| formula | symmetry | case | theory | remark | result |
|---|---|---|---|---|---|
| InGaZnO4 (amorphous, quench rate = 270 K/ps) | - | Ga atom (bonded to 5 O; 3.80 Å from the defect) at an O vacancy (charge +2; the missing O was bonded to 1 In and 2 Ga; nearest metals Ga at 2.1 Å, In at 2.2 Å, Ga at 2.4 Å, Zn at 3.0 Å and Ga at 3.0 Å) | HSE06 on r2SCAN geometries | such values missed their lab check; a learned potential made the glass; includes a lasting rearrangement of the glass | ⁷¹Ga C_Q -20.4 MHz |
| perovskite (SrTiO3)_8 containing 4 substitutional Ba at Sr positions | - | one quasi-random cell, (001) film at 0% biaxial strain, space group Cc, pseudocubic axes a ≤ b | PBEsol | not checked against measurements; for one orientation of the dopants | a-axis length 3.941 Å; b lattice parameter 3.941 Å; unit-cell edge length c 3.943 Å; formula-unit volume 61.24 Å3; average bond angle at anions shared by neighboring octahedra 173.8 degrees; maximum deviation from 90° of the angles between lattice vectors 0.1 degrees |
| surface reaction Al(CH2CHCH2)(C2H5)_ads → Al(CH2CHCH2)_ads + C2H5_ads at the Al/Ir-terminated (110) surface of IrAl | - | - | r2SCAN+rVV10//rev-vdW-DF2 | this method puts whole depositions too far uphill | ΔE of reaction with adsorbates at infinite separation 0.42 eV |
| aqueous conversion of [Ag(CN)(H2O)2] (distorted T-shaped, singlet, ligand bound by 1 C) to [Ag(CN)(H2O)] (linear, singlet, ligand bound by 1 C) | - | balanced by liquid water; ligand, in any protonation state: cyanide | r2SCAN-D4/SMD//B3LYP-D4 with no outer waters | not checked against measurements | standard-state Gibbs free energy change (25 °C) -2.5 kJ/mol |
| EI fragmentation MoF5(NH2) + e⁻ → [NH2]⁺ + MoF5 + 2e⁻ (gas phase) | - | - | B2GP-PLYP-D3(BJ)//ωB97X-D3(BJ) | not checked against measurements | reaction threshold energy from thermochemistry at 0 K 13.41 eV |
| α-cristobalite SiO2(101) with 4.9 single silanols per nm² | - | etch step (*O)Si(OH)3 + HCOOH(g) → *OH + Si(OCHO)(OH)3(g) (HCOOH breaking the last Si-O back bond; once the site has reacted with 2 H2O), 1.63 nm² cell | RPBE//r2SCAN+rVV10 | r2SCAN+rVV10 missed its lab check on barriers | E_act (adsorbed reactants → TS) 2.38 eV; energy of the transition state with respect to the infinitely separated reactants 2.03 eV; E(TS) − E(adsorbed products) 2.17 eV; maximum energy increase from any state to any later state along the reaction path, counting desorption 2.38 eV |
| polar orthorhombic (Pca21) ZrO2 with Y on 6.25% of the cation sites and Ta on 6.25% of the cation sites | - | stress-free, one quasi-random Zr28Y2Ta2O64 cell, uniform polarization reversal with the polar and spacer layers swapping roles | r²SCAN | not checked against measurements; another path to the same state is lower | ferroelectric switching energy barrier 66.0 meV per formula unit |
| tetragonal HfO2:La,Nb (P42/nmc, 6.25% La and 6.25% Nb relative to all cations) | - | in-plane lattice fixed to the polar phase's (001) plane at -2% biaxial strain, most stable orientation of this phase, one Hf28La2Nb2O64 special quasirandom structure | HSE06 on r2SCAN+rVV10 geometries | not checked against measurements; the tetragonal cell is distorted, and is tetragonal only on average | calculated band gap Eg (counting any defect levels) 4.88 eV |
| CH2CCH2/Ru(0001) | - | - | RPBE//rev-vdW-DF2 | the same calculation in rev-vdW-DF2 missed its lab check on binding energies | ΔG of adsorption at 200 °C and a pressure of 10 Pa, harmonic adsorbate model -0.18 eV; ΔG of adsorption at 300 °C and a pressure of 10 Pa, harmonic adsorbate model 0.09 eV; ΔG of adsorption at 400 °C and a pressure of 10 Pa, harmonic adsorbate model 0.35 eV |
| RuSi | Pm-3m | Ru(Si) | PBEsol + defect scattering theory | not checked against measurements | Δρ0/c in the dilute limit 25.4 μΩ cm per at.% |
| β-Si3N4 | - | Ir(Si) | r2SCAN with HSE06 band edges | spin-orbit coupling matters here, and is left out; less sure for a partly filled d or f shell; a charge may not be stable; the carriers may be the host's own; the host's gap may be too narrow | (2+/1+) charge transition level above the VBM 0.11 eV; (2+/1+) charge transition level below the CBM 5.66 eV |
| bare tungsten(110) | - | reaction AlEt3 → C6H14Al* + H* (by C-H scission; AlEt3 = triethylaluminium) at a full inhibitor layer of (dimethylamino)trimethylsilane (bound by SiMe3(NMe2) → SiC5H14N* + ½ H2; 2.0 per nm²), 1.48 nm² of surface per supercell | r2SCAN+rVV10 | not checked against measurements | final-state energy with products adsorbed, relative to reactants at infinite separation -1.12 eV |
| diamond cubic Si | - | As(Si)–F(i) center, charge +1, spin 1/2, about Cs symmetry, nucleus: Si with 4 Si at 2.32 to 2.35 Å, 2.32 Å from the atom with the most spin, mean of 2 alike | r2SCAN on HSE06 geometries | this charge is never the stable one; probably depends on the cell's size | net unpaired spin inside the atomic Voronoi polyhedron 0.038 electrons |
| amorphous HfO2 surface with an OH density of 6.7 nm⁻² | - | reaction [C2F3O2]* + HfCl4 → Cl* + [C2F3O2]HfCl3* at a full inhibitor layer of CF3COOH (bound by CF3COOH + OH* → C2O2F3* + H2O; 4.2 per nm²), less one molecule per cell,, 1.19 nm² of surface per supercell | optB88-vdW//r2SCAN+rVV10 | not checked against measurements; an unconfirmed saddle; one patch of a glass that a learned potential made | energy of the transition state with respect to the separated reactants -0.11 eV; surface reaction barrier starting from the adsorbed state 0.71 eV |
| SiHCl3(a) → SiHCl2(a) + Cl(a) on the Si-terminated (112) face of the tetragonal polymorph of MoSi2 | - | - | harmonic transition-state theory on r2SCAN+rVV10//rev-vdW-DF2 | the same calculation in rev-vdW-DF2 missed its lab check on barriers | log10 of the forward rate constant in s⁻¹ at 200 °C 5.3; log10 of the forward rate constant in s⁻¹ at 300 °C 6.5; log10 of the forward rate constant in s⁻¹ at 400 °C 7.4; log10(k_rev/s⁻¹) at 300 °C, per site at unit coverages -5.6; reactive sticking coefficient at 300 °C (log10) -6.2 |
| amorphous In-Ga-Zn oxide (In:Ga:Zn = 1:3:2) | - | O atom (bonded to 2 Ga and 1 Zn at 1.82 to 2.04 Å), defect-free, quenched sample 2 | LAK on r2SCAN geometries | such values missed their lab check; a learned potential made the glass | ¹⁷O QCC (C_Q) 5.51 MHz |
| the aqueous cleavage of the Si-Si bond of SiF-Si across the dimer of a nine-atom cage cut from Si(100) and capped with H (a cluster model of silicon) by F⁻ | - | 3 further explicit waters, etchant at 1 mol/L, an alternative to the lowest path found, associative path | ωB97M-V/SMD//B3LYP-D4 | this method missed its lab check; rough, as a constrained structure stands in for a saddle | free energy of activation ΔG_act (25 °C, max. rise from reactants or any prior minimum) 42.3 kJ/mol |
| diamond (C) | - | N(C)–O(C) center, charge +1, C3v symmetry, atom: the defect's N, with 3 C as neighbours | HSE06 at r2SCAN's lattice | - | highest single-atom vibrational wavenumber with all other atoms frozen 1000 cm^-1 |
| amorphous Ga-Zn mixed oxide with a molar Ga-to-Zn ratio of 5:1 | - | O atom (bonded to 3 Ga; 3.08 Å from the defect) at interstitial H (charge -1; as a hydroxyl; nearest metals Ga at 2.4 Å, Ga at 2.4 Å, Zn at 2.9 Å, Ga at 2.9 Å and Ga at 3.3 Å) | HSE06 on r2SCAN geometries | such values missed their lab check; a learned potential made the glass; metals trap two of the electrons, and in HSE06 such forms are almost never as stable as charge +1 | ¹⁷O QCC (C_Q) 5.78 MHz |
| gaseous ZrF(NH2) | - | name: amidofluorozirconium | CCSD(T)//ωB97X-D3(BJ) | not checked against measurements; a ground state's spin is unsure | IE_v 6.73 eV; AIE 6.50 eV; vertical electron affinity 0.86 eV; adiabatic electron affinity 0.94 eV |
| HfSi | Pnma | (100) face, outer planes as cut: Si/Si/Hf/Hf at depths of 0.0/0.6/1.5/2.5 Å, axes: 6.9 × 3.8 × 5.2 Å | rev-vdW-DF2 | not checked against measurements | surface formation energy (at mid-range chemical potentials) 2.20 J/m²; surface formation energy (Si-poor limit) 2.53 J/m²; surface formation energy (Si-rich limit) 1.88 J/m² |
| bond scission of adsorbed CH3I that gives CH3* and I* on iridium (111) | - | - | harmonic transition-state theory on optB88-vdW//rev-vdW-DF2 | the same calculation in rev-vdW-DF2 missed its lab check on barriers | log10 of the forward rate constant in s⁻¹ at 200 °C 7.1; log10 of the forward rate constant in s⁻¹ at 300 °C 8.1; log10 of the forward rate constant in s⁻¹ at 400 °C 8.8; log10(k_rev/s⁻¹) at 300 °C, per site at unit coverages -3.3; reactive sticking coefficient at 300 °C (log10) 0.0 |
| gas-phase dissociative electron attachment e⁻ + SiH3CH2SiH2Me → SiH3CHSiH2CH3 + H⁻ | - | parent molecule: 1,3-disilabutane | B2GP-PLYP-D3(BJ)//ωB97X-D3(BJ) | not checked against measurements | reaction threshold energy from thermochemistry at 0 K 3.61 eV |
| Mo2N (fcc metal with ordered N in half of its octahedral holes)(001) / bcc W(110) junction | - | bottom-to-top order, 3:8 surface-cell match, maximum strain 2.7%, 8° twist between close-packed rows of successive crystals | r²SCAN | an idealized interface | interlayer spacing (between the lower Mo2N and the upper W) 2.50 Å; shortest N–W bond length across the Mo2N(bottom)/W(top) interface 2.10 Å; shortest Mo–W bond length across the Mo2N(bottom)/W(top) interface 2.58 Å |
| bixbyite-type In2O3(111) with 6.8 HF per nm² adsorbed on the clean surface | - | removal of one surface atom as InF3(g), periodic surface cell, 1.78 nm² in area | r2SCAN+rVV10 | not checked against measurements; a rebuilt layer, which a real surface needn't reach; an upper bound | energy cost of removal at the easiest site found, with any ligands abstracted from the surface 5.33 eV |
| vanadium on Mo's site beside a vacancy of Se in free-standing monolayer 2H-MoSe2 | - | - | r2SCAN+rVV10 | not checked against measurements | E_bind (energy cost of separating the pair) for neutral defects 0.24 eV |
| amorphous indium gallium zinc oxide with an atomic ratio of In:Ga:Zn = 2:1:1 | - | In atom (bonded to 5 O; 3.75 Å from the defect) at an O vacancy (charge 0; the missing O was bonded to 1 Ga and 2 Zn; nearest metals Ga at 1.6 Å, Zn at 1.6 Å, Zn at 2.8 Å, Zn at 3.0 Å and Zn at 3.3 Å) | r²SCAN | not checked against measurements; a learned potential made the glass; with the core hole its sign may differ | initial-state contribution to the In 1s binding energy shift from the average over In atoms in the defect-free film -0.03 eV; initial-state In 1s core-level binding energy shift relative to the same atom in the defect-free structure 0.02 eV |
| ZB InP | - | Bi(P), uncharged defects, concentration 1×10^20 cm^-3 | r2SCAN + T-matrix and Boltzmann transport | this method missed its lab check | kL (T = 300 K, boundary scattering length 20 nm) 3.76 W/(m K); kL (T = 300 K, boundary scattering length 100 nm) 7.87 W/(m K); kL (T = 300 K, boundary scattering length 1000 nm) 13.8 W/(m K) |
| reaction TiCl4(OH2)(g) → TiCl3(OH2)(g) + Cl(g) | - | - | PBE0-D3(BJ)//ωB97X-D3(BJ) | not checked against measurements | bond cleavage energy at 0 K 3.21 eV |
| BN | F-43m | Hf on B's site, charge +1, no free-carrier scattering, 1e20 defects/cm³ | HSE06 (partly with r2SCAN force constants) + T-matrix and Boltzmann transport | the same calculation in r2SCAN missed its lab check on dopants that give free carriers; from a small supercell, whose images affect the defect strongly | LTC at room temperature with the defect modelled solely by its mass difference ΔM 334 W/(m K) |
| Co/Si-terminated CoSi2(110) with adsorbed NH3 | - | - | r2SCAN+rVV10//rev-vdW-DF2 | the same calculation in rev-vdW-DF2 missed its lab check | adsorption energy E_ads (negative = bound) -1.14 eV |
| an O vacancy near the interface of monoclinic ZrO2(001) on amorphous SiO2 | - | 1.5 Å into the monoclinic ZrO2 from interface 1, at a site bonded to 3 Zr | HISS | one site in one model; includes a wider rearrangement of the stack; the same calculation in HSE06 missed its lab check | +2/+1 transition energy with respect to the valence-band top of monoclinic ZrO2 4.15 eV |